gaseous IrClBr3, name: tribromochloroiridium; ωB97X-D3(BJ) (remark: a ground state's spin is unsure); maximum bond angle θ(Br-Ir-Cl): 145 deg